First-principles data

r²SCAN gives Cu2AsS4 [I-42m, No. 121] a N_3d(EF) of Cu in states/(eV·Cu atom) of 1.02, a N_4s(EF) of As in states/(eV·As atom) of 0.010, a N_4p(EF) of As in states/(eV·As atom) of 0.046 and a N_3p(EF) of S in states/(eV·S atom) of 0.84.

r²SCAN predicts that MnZnAl2 [I-4m2] has a N_3d(EF) of Mn in states/(eV·Mn atom) of 0.59, a N_3d(EF) of Zn in states/(eV·Zn atom) of 0.011 and a N_3p(EF) of Al in states/(eV·Al atom) of 0.14.

r²SCAN gives Zn3CaRb2F12 [R-3m, No. 166] a N_3d(EF) of Ca in states/(eV·Ca atom) of 0.013, a N_3d(EF) of Zn in states/(eV·Zn atom) of 0.47 and a N_2p(EF) of F in states/(eV·F atom) of 0.27.

r²SCAN predicts that TiTa6Mo2 [C2/m] has a N_3d(EF) of Ti in states/(eV·Ti atom) of 0.99, a N_5d(EF) of Ta in states/(eV·Ta atom) of 0.87 and a N_4d(EF) of Mo in states/(eV·Mo atom) of 0.61.

r²SCAN gives CuSb [P6_3/mmc, No. 194] a N_3d(EF) of Cu in states/(eV·Cu atom) of 0.14, a N_5s(EF) of Sb in states/(eV·Sb atom) of 0.057 and a N_5p(EF) of Sb in states/(eV·Sb atom) of 0.58.

r²SCAN predicts that TaTi2Mg3N6 [C2/m, No. 12] has a N_3d(EF) of Ti in states/(eV·Ti atom) of 0.70, a N_5d(EF) of Ta in states/(eV·Ta atom) of 0.46 and a N_2p(EF) of N in states/(eV·N atom) of 0.083.

r²SCAN predicts that Pd4Mg7Sr3 [C2/m, No. 12] has a N_4d(EF) of Sr in states/(eV·Sr atom) of 0.64 and a N_4d(EF) of Pd in states/(eV·Pd atom) of 0.11.

r²SCAN gives Sr2RhPt3Sb4 [P-4m2] a N_4d(EF) of Sr in states/(eV·Sr atom) of 0.41, a N_4d(EF) of Rh in states/(eV·Rh atom) of 1.04, a N_5d(EF) of Pt in states/(eV·Pt atom) of 0.38, a N_5s(EF) of Sb in states/(eV·Sb atom) of 0.084 and a N_5p(EF) of Sb in states/(eV·Sb atom) of 0.47.

r²SCAN gives ZnPt6Ta [P4/mmm, No. 123] a N_5d(EF) of Ta in states/(eV·Ta atom) of 0.24, a N_5d(EF) of Pt in states/(eV·Pt atom) of 0.54 and a N_3d(EF) of Zn in states/(eV·Zn atom) of 0.005.

r²SCAN predicts that GaTi4C2Se [P-6m2, No. 187] has a N_3d(EF) of Ti in states/(eV·Ti atom) of 0.44, a N_4s(EF) of Ga in states/(eV·Ga atom) of 0.021, a N_4p(EF) of Ga in states/(eV·Ga atom) of 0.13, a N_2p(EF) of C in states/(eV·C atom) of 0.023 and a N_4p(EF) of Se in states/(eV·Se atom) of 0.031.

r²SCAN predicts that YPd8 [I4/mmm] has a N_4d(EF) of Y in states/(eV·Y atom) of 0.14 and a N_4d(EF) of Pd in states/(eV·Pd atom) of 1.06.

r²SCAN predicts that Ga4CuNiMg2 [Amm2, No. 38] has a N_3d(EF) of Ni in states/(eV·Ni atom) of 0.33, a N_3d(EF) of Cu in states/(eV·Cu atom) of 0.062, a N_4s(EF) of Ga in states/(eV·Ga atom) of 0.050 and a N_4p(EF) of Ga in states/(eV·Ga atom) of 0.26.

r2SCAN+rVV10 predicts that Rb3Ac2PaTe6 [C2/m] has a N_6d(EF) of Ac in states/(eV·Ac atom) of 0.60, a N_5f(EF) of Ac in states/(eV·Ac atom) of 0.032, a N_6d(EF) of Pa in states/(eV·Pa atom) of 0.44, a N_5f(EF) of Pa in states/(eV·Pa atom) of 3.23, a N_5s(EF) of Te in states/(eV·Te atom) of 0.004 and a N_5p(EF) of Te in states/(eV·Te atom) of 0.049.

r²SCAN predicts that InAu3Mg2Gd3 [Amm2, No. 38] has a N_5d(EF) of Gd in states/(eV·Gd atom) of 0.98, a N_4f(EF) of Gd in states/(eV·Gd atom) of 0.050, a N_5d(EF) of Au in states/(eV·Au atom) of 0.066, a N_5s(EF) of In in states/(eV·In atom) of 0.040 and a N_5p(EF) of In in states/(eV·In atom) of 0.78.

r²SCAN predicts that SnFe4Zr [F-43m, No. 216] has a N_4d(EF) of Zr in states/(eV·Zr atom) of 0.87, a N_3d(EF) of Fe in states/(eV·Fe atom) of 0.90, a N_5s(EF) of Sn in states/(eV·Sn atom) of 0.048 and a N_5p(EF) of Sn in states/(eV·Sn atom) of 0.53.

r²SCAN predicts that Ni3Mn2As [R-3m, No. 166] has a N_3d(EF) of Mn in states/(eV·Mn atom) of 0.21, a N_3d(EF) of Ni in states/(eV·Ni atom) of 0.28, a N_4s(EF) of As in states/(eV·As atom) of 0.023 and a N_4p(EF) of As in states/(eV·As atom) of 0.24.

r²SCAN gives MgZrZn [P4mm] a N_4d(EF) of Zr in states/(eV·Zr atom) of 1.16 and a N_3d(EF) of Zn in states/(eV·Zn atom) of 0.014.

r²SCAN predicts that InCuZr2 [I4/mmm, No. 139] has a N_4d(EF) of Zr in states/(eV·Zr atom) of 1.29, a N_3d(EF) of Cu in states/(eV·Cu atom) of 0.11, a N_5s(EF) of In in states/(eV·In atom) of 0.026 and a N_5p(EF) of In in states/(eV·In atom) of 0.26.

r²SCAN gives Ga2RuSr [R-3m, No. 166] a N_4d(EF) of Sr in states/(eV·Sr atom) of 0.30, a N_4d(EF) of Ru in states/(eV·Ru atom) of 0.57, a N_4s(EF) of Ga in states/(eV·Ga atom) of 0.022 and a N_4p(EF) of Ga in states/(eV·Ga atom) of 0.32.

r²SCAN predicts that YSc9Zr2 [P4/mmm] has a N_4d(EF) of Y in states/(eV·Y atom) of 0.87, a N_3d(EF) of Sc in states/(eV·Sc atom) of 0.64 and a N_4d(EF) of Zr in states/(eV·Zr atom) of 0.89.

r²SCAN gives YSn2 [Cmcm] a N_4d(EF) of Y in states/(eV·Y atom) of 0.50, a N_5s(EF) of Sn in states/(eV·Sn atom) of 0.035 and a N_5p(EF) of Sn in states/(eV·Sn atom) of 0.28.

r²SCAN predicts that FeErC2 [Amm2, No. 38] has a N_5d(EF) of Er in states/(eV·Er atom) of 0.29, a N_3d(EF) of Fe in states/(eV·Fe atom) of 0.93 and a N_2p(EF) of C in states/(eV·C atom) of 0.13.

r²SCAN gives SnCoMg14 [P-6m2, No. 187] a N_3d(EF) of Co in states/(eV·Co atom) of 0.65, a N_5s(EF) of Sn in states/(eV·Sn atom) of 0.043 and a N_5p(EF) of Sn in states/(eV·Sn atom) of 0.45.

r²SCAN gives Y3Ru [Cmcm] a N_4d(EF) of Y in states/(eV·Y atom) of 0.91 and a N_4d(EF) of Ru in states/(eV·Ru atom) of 0.37.

r²SCAN predicts that Ti3Rh4Ga [Pmma] has a N_3d(EF) of Ti in states/(eV·Ti atom) of 1.09, a N_4d(EF) of Rh in states/(eV·Rh atom) of 0.49, a N_4s(EF) of Ga in states/(eV·Ga atom) of 0.022 and a N_4p(EF) of Ga in states/(eV·Ga atom) of 0.21.

r²SCAN gives hafnium tin carbide MAX phase [P6_3/mmc, No. 194] a N_5d(EF) of Hf in states/(eV·Hf atom) of 0.54, a N_5s(EF) of Sn in states/(eV·Sn atom) of 0.025, a N_5p(EF) of Sn in states/(eV·Sn atom) of 0.23 and a N_2p(EF) of C in states/(eV·C atom) of 0.064.

r2SCAN+rVV10 predicts that Bi2PdRhBa [P2_1/m, No. 11] has a N_5d(EF) of Ba in states/(eV·Ba atom) of 0.49, a N_4d(EF) of Rh in states/(eV·Rh atom) of 0.74, a N_4d(EF) of Pd in states/(eV·Pd atom) of 0.36, a N_6s(EF) of Bi in states/(eV·Bi atom) of 0.056 and a N_6p(EF) of Bi in states/(eV·Bi atom) of 0.57.

r²SCAN predicts that PtPdLaCa [F-43m, No. 216] has a N_3d(EF) of Ca in states/(eV·Ca atom) of 0.25, a N_5d(EF) of La in states/(eV·La atom) of 0.91, a N_4f(EF) of La in states/(eV·La atom) of 0.060, a N_4d(EF) of Pd in states/(eV·Pd atom) of 0.13 and a N_5d(EF) of Pt in states/(eV·Pt atom) of 0.18.

r²SCAN predicts that PtPd2Ba6 [Pnnm, No. 58] has a N_5d(EF) of Ba in states/(eV·Ba atom) of 0.42, a N_4d(EF) of Pd in states/(eV·Pd atom) of 0.027 and a N_5d(EF) of Pt in states/(eV·Pt atom) of 0.033.

r²SCAN gives GaIrTi2 [Cmmm, No. 65] a N_3d(EF) of Ti in states/(eV·Ti atom) of 0.89, a N_5d(EF) of Ir in states/(eV·Ir atom) of 0.39, a N_4s(EF) of Ga in states/(eV·Ga atom) of 0.019 and a N_4p(EF) of Ga in states/(eV·Ga atom) of 0.17.

r²SCAN gives α2-trititanium aluminide a N_3d(EF) of Ti in states/(eV·Ti atom) of 0.62 and a N_3p(EF) of Al in states/(eV·Al atom) of 0.11.

r2SCAN+U gives RhCrO4 [I4_1md, No. 109] a N_3d(EF) of Cr in states/(eV·Cr atom) of 0.21, a N_4d(EF) of Rh in states/(eV·Rh atom) of 0.25 and a N_2p(EF) of O in states/(eV·O atom) of 0.11.